Calculated properties

At the r²SCAN level, Ba<sub>4</sub>CaZn<sub>5</sub> [P4/mmm, no. 123] shows an ε<sub>2</sub> at 0.5 eV excluding the intraband (Drude) term of 57, an ε<sub>2</sub> at 0.75 eV excluding the intraband (Drude) term of 35, an ε<sub>2</sub> at 1 eV excluding the intraband (Drude) term of 25, an ε<sub>2</sub> at 1.25 eV excluding the intraband (Drude) term of 18, an ε<sub>2</sub> at 1.5 eV excluding the intraband (Drude) term of 11 and an ε<sub>2</sub> at 2 eV excluding the intraband (Drude) term of 11.

At the r²SCAN level, Y<sub>2</sub>FeSi<sub>2</sub> [C2/m, no. 12] shows a single-crystal elastic constant C11 of 161 GPa, a single-crystal elastic constant C12 of 59.4 GPa, a single-crystal elastic constant C13 of 39.7 GPa, a single-crystal elastic constant C22 of 187 GPa, a single-crystal elastic constant C23 of 51.2 GPa and a single-crystal elastic constant C33 of 192 GPa.